Simulation summary

Bi2Si2O7 (space group C2/m, #12) by r2SCANh -> computed electronic band gap 3.43 eV
Zr2CoAl8 (space group P4/mmm, #123), (113) face, no spin by r²SCAN -> γ_surf 1.45 J/m2
C6H5ON2Cl (space group P2_1/c, #14) by HSE06+D3 -> magnetization M 0.00 μB/atom
YPd5Hg2 (space group I4/mmm, #139) by r²SCAN -> ρ_calc 12.15 g cm⁻³, energy above the lowest-energy combination of other phases 31 meV/atom, cohesive energy 3.72 eV per atom, total density of states (TDOS) at EF 0.41 per eV per atom
YScN2 (space group R-3m) by r2SCANh -> average volume per atom 12.9 Å3/atom
Mg2Si5N8 (space group Cc) by HSE06 -> aa component of the lattice thermal conductivity tensor at 300 K (phonon Boltzmann equation, DFT-HSE06) 11.53 W/mK, BTE-calculated LTC along the b axis at 300 K using HSE06 7.84 W/mK, lattice thermal conductivity along the c axis at 300 K (BTE, HSE06) 13.57 W/mK, mean free path above which phonons carry half of the heat at 300 K (Boltzmann transport, HSE06) 210.2 nm, mean phonon thermal conductivity κph at 300 K for isotopically pure material (Boltzmann transport, HSE06) 10.74 W/mK, proportion of heat-carrying phonon scattering due to 4-phonon interactions at 300 K (Peierls-Boltzmann equation, HSE06 hybrid functional) 8.0 %
ScTi2N2 (space group R-3m, #166), spin-orbit: if heavy by anisotropic Eliashberg theory in r2SCAN -> Tc (anisotropic Eliashberg, r2SCAN, any SOC correction included) 0.4 K
CsCl-type NiIn by r²SCAN -> compression modulus 137 GPa
HfCrB4 (space group Cmmm, #65) by r²SCAN -> magnetization M 0.00 μB/atom
P2Te2O9 (space group Cc) by r²SCAN -> magnetization M 0.00 μB/atom
Ti2ON (space group R-3m) by r²SCAN -> ρ_calc 5.39 g cm⁻³, energy above the lowest-energy combination of other phases 39 meV/atom, cohesive energy 6.58 eV per atom, total density of states (TDOS) at EF 0.41 per eV per atom
PtVO4 (space group I41md) by r²SCAN -> ρ_calc 8.30 g cm⁻³, energy above the lowest-energy combination of other phases 37 meV/atom, cohesive energy 5.27 eV per atom
BaGa (space group R-3m, #166) by r2SCAN+rVV10 -> magnetization M 0.00 μB/atom
ZrNi2Zn3 (space group P6/mmm, #191) by r2SCAN+rVV10 -> ρ_calc 8.10 g cm⁻³, energy above the lowest-energy combination of other phases -15 meV/atom, cohesive energy 3.83 eV per atom, total density of states (TDOS) at EF 0.72 per eV per atom
InBi (space group F-43m), (211) surface by r2SCAN+rVV10 -> γ_surf 0.51 J/m2
ZnBeTe2 (space group I-42d, #122) by r²SCAN -> average volume per atom 25.5 Å3/atom
NiAsO3 (space group P2_1/c, #14), temperature: 300 by Boltzmann equation in PBEsol (remark: without scattering by spins) -> mean κL at 300 K (BTE, PBEsol) 1.72 W/mK, phonon thermal conductivity κph in the direction where it is lowest, from the Boltzmann equation with the PBEsol functional at 300 K 1.45 W/mK, ratio of highest to lowest directional lattice thermal conductivity at 300 K from the Boltzmann transport equation with PBEsol 1.39
MgRu2Sb (space group Fm-3m), (110) surface by r²SCAN -> γ_surf 1.72 J/m2
Ti4V3Mn5 (space group Amm2, #38), (110) face by r²SCAN -> γ_surf 2.27 J/m2
(C5H6N5)2Cl2·H2O (space group P2/c, #13) by DD-RSH-CAM -> computed difference between the lowest direct and fundamental band gaps (E_dir − Eg) in DD-RSH-CAM 0.00 eV
Rb3CuO2 (space group P4_12_12, #92), (102) face by r²SCAN -> valence band maximum below the vacuum level 1.65 eV
nickel(II) tungstate (NiWO4) (space group P2/c, #13) by the spin-polarised Bethe-Salpeter equation (on G0W0's levels from HSE06) -> lowest crystal-field (d-d) exciton energy calculated with the BSE 0.79 eV
LiHf3S6 (space group P-3m1) by r2SCAN+rVV10 -> average volume per atom 20.2 Å3/atom
Zn4SeS3 (space group Pmn21) by r2SCAN+rVV10 -> largest eigenvalue of κ_lat (r2SCAN, phonon BTE, T = 300 K) 20.58 W/mK
Ga2SiS (space group I-42d, #122) by HSE06 -> computed electronic band gap 2.12 eV
half-Heusler LiAlSi by r²SCAN -> percentage of the positive CTE contribution offset by negative-Grüneisen modes at 300 K (r2SCAN) 0.00 %, mean linear thermal expansion coefficient at 300 K within the full quasi-harmonic approximation (r2SCAN) 12.2 10⁻⁶/K
InSb4Se7 (space group P-3m1, #164) by r2SCAN+rVV10 -> compression modulus 36 GPa
CdBeS2 (space group Pna21), (100) surface by r2SCAN+rVV10 -> valence band maximum below the vacuum level 6.45 eV
Ti5AlSb2 (space group I4/mcm, #140), (101) face by r²SCAN -> γ_surf 1.68 J/m2
YNi2Ga5 (space group Immm) by r²SCAN -> shear modulus 53 GPa, modulus of elasticity in tension 137 GPa
Y2AlTe (space group Cmcm, #63) by Eliashberg theory (on r2SCAN's linear response, with PBEsol's spin-orbit correction) -> r2SCAN electronic specific heat coefficient γ, including any spin-orbit correction 8.18 mJ/(mol K²), Tc (anisotropic Eliashberg, r2SCAN, any SOC correction included) 0.0 K, electron-phonon coupling constant 0.33, isotropic Migdal–Eliashberg critical temperature 0.0 K, r2SCAN λ⟨ω²⟩ with spin-orbit correction where applied 101 meV², ω_log (r2SCAN, with any SOC correction) 13.6 meV
Sr2MgH6 (space group P-3m1, #164) by HSE06 -> computed lowest direct bandgap 4.16 eV